DFT results

## GaMnGe (I4/mmm)
DFT-r2SCAN results
states at the Fermi level per eV per atom of its element (Mn 3d): 0.91
states at the Fermi level per eV per atom of its element (Ga 4s): 0.061
states at the Fermi level per eV per atom of its element (Ga 4p): 0.22
states at the Fermi level per eV per atom of its element (Ge 4s): 0.056
states at the Fermi level per eV per atom of its element (Ge 4p): 0.27

## Sr3As2O (Pbam)
r2SCAN+rVV10 results
gap slope with pressure: -26.7 meV/GPa
calculated gap slope with log volume: 1.24 eV
hydrostatic bulk modulus: 46.5 GPa

## ordered K$_{1.5}$Na$_{0.5}$ZrTe$_3$ (C2/m)
DFT-HSE06 results
calculated least direct gap: 1.78 eV
calculated band gap with spin-orbit coupling: 1.22 eV
calculated least direct gap with spin-orbit coupling: 1.50 eV

## AgPd$_8$Sb$_2$ (Immm)
DFT-r2SCAN results
plasma frequency: 4.54 eV
rms Fermi velocity: 6.56 ×10⁵ m/s
resistivity times mean free path: 16.3 ×10⁻¹⁶ Ω m²
lowest plasma frequency: 4.06 eV
highest plasma frequency: 4.98 eV
resistivity times mean free path along best axis: 13.8 ×10⁻¹⁶ Ω m²

## InHgCsF$_6$ (Imma)
r2SCAN with spin–orbit coupling results
valence spin splitting: 0.00 meV
valence spin splitting coefficient α: 0.00 eV Å
conduction spin splitting: 0.00 meV
conduction spin splitting coefficient α: 0.00 eV Å

## CuHfGe$_2$ (P4/nmm)
DFT-r2SCAN results
mean Bader basin volume (Hf): 14.0 Å³
mean Bader basin volume (Cu): 12.7 Å³
mean Bader basin volume (Ge): 18.9 Å³

## AlScCa$_2$S$_5$ (Cmc2$_1$)
DFT-r2SCAN results
electron mass (along a): 0.36 m_e
electron mass (along c): 0.74 m_e
electron mass (along b): 2.3 m_e

## NiHf$_2$GeSi (C2/m)
DFT-r2SCAN results
unscreened plasma energy of free electrons: 2.95 eV
least unscreened plasma energy over polarisations: 2.77 eV
lowest plasmon: 18.97 eV
sunlight absorbed by an opaque piece: 49 %
daylight through a 10 nm film: 23 %
width of hyperbolic range: 0.00 eV

## AlIrCa (Pbcm)
DFT-r2SCAN results
elastic constant (C44): 67.0 GPa
elastic constant (C55): 35.0 GPa
elastic constant (C66): 27.8 GPa

## NbPd5P (P4/mmm)
DFT-r2SCAN results
nearest neighbours (Pd–P): 2.45 Å
nearest neighbours (Nb–Pd): 2.79 Å

## FrTlO (C2/m)
r2SCAN+rVV10 results
field gradient Vzz (Fr): 10.7 ×10²¹ V/m²
field gradient's asymmetry (Fr): 0.81
field gradient Vzz (Tl): -32.8 ×10²¹ V/m²
field gradient's asymmetry (Tl): 0.34
field gradient Vzz (O): -2.39 ×10²¹ V/m²
field gradient's asymmetry (O): 0.43

## PdCu$_2$AsSe$_4$ (I$\bar{4}$)
DFT-r2SCAN results
colour CIELAB (L*): 65
colour CIELAB (a*): -4
colour CIELAB (b*): -2
colour CIELAB (C*): 4

## Ga$_3$FeCa$_4$O$_{10}$ (P2$_1$/c)
r2SCAN+U results
distance to the next valence band of its spin: 0.00 eV

## Sn$_6$AsSe$_3$S$_2$ (C2/m)
r2SCAN+rVV10 results
bulk modulus: 58 GPa

## RuZr$_2$ (P4/mmm)
DFT-r2SCAN results
wavelength (dip in reflectance): 430 nm
reflectance (dip in reflectance): 50 %

## GaHfSc$_2$C (P4/mmm)
DFT-r2SCAN results
shear modulus: 100 GPa
Young's modulus: 237 GPa
Poisson ratio: 0.18
density: 6.63 g/cm³
hydrostatic bulk modulus: 123 GPa
universal anisotropy index: 0.17

## Ga$_2$Pt$_3$PdLa$_2$ (P3m1)
DFT-r2SCAN results
unscreened plasma energy of free electrons: 4.65 eV
least unscreened plasma energy over polarisations: 3.66 eV
lowest plasmon: 12.23 eV
plasmonic quality −ε1/ε2 at 633 nm: 0.29
sunlight absorbed by an opaque piece: 40 %
daylight through a 10 nm film: 40 %

## RhZrSc$_2$ (P4/mmm)
DFT-r2SCAN results
mean Bader basin volume (Sc): 12.2 Å³
mean Bader basin volume (Zr): 29.7 Å³
mean Bader basin volume (Rh): 26.6 Å³

## NdBr$_2$F (R3m)
r2SCAN+rVV10 results
electron mass (in the ab plane): 0.71 m_e
electron mass (along c): 2.9 m_e

## FrHF$_2$ (I4/mcm)
DFT-HSE06 results
calculated band gap: 7.83 eV

## Ga$_2$CuNi$_4$La (R$\bar{3}$m)
DFT-r2SCAN results
mean Bader charge (La): 1.35 e
mean Bader charge (Ni): -0.42 e
mean Bader charge (Cu): 0.01 e
mean Bader charge (Ga): 0.16 e

## ScMoRh6 (P4/mmm)
DFT-r2SCAN results
quadrupole coupling size (Mo): 0.073 MHz
highest NQR line (Mo): 0.022 MHz

## Ba3CuTi2O8 (C2/m)
DFT-HSE06 results
sizes of the largest moments within atomic spheres (Cu): 0.78 μB

## PbMo$_3$O$_{14}$P$_2$ (P2$_1$/m)
r2SCAN+U results
mean Bader charge (Pb): 1.61 e
mean Bader charge (Mo): 2.75 e
mean Bader charge (P): 3.90 e
mean Bader charge (O): -1.26 e